DFT results

According to DFT (r2SCAN), CdB2 [P6/mmm] has a density of electronic states g(E) within roughly 0.4 eV on either side of the Fermi level of 0.223 states/eV per atom. According to r²SCAN+SOC, the (110) surface of IrRhAl2 [Fm-3m] (10.5 Å film) has a surface energy γ of 2.02 J/m². At the DFT (r2SCAN) level, Au substituting for Co in Sc2Ru3Co [R-3m] (1 in 4) shows a length of lattice vector a of 5.130 angstrom, a c of 12.54 angstrom, an average distance from the dopant site to its 6 nearest neighbors of 2.651 angstrom and a ΔV/V (per-atom volumes) of 2.120 %. According to HISS, the (001) surface plane of orthorhombic LiO (lithium peroxide) [Pnma] (12.3 Å thick layer) has an electron affinity of 0.92 eV.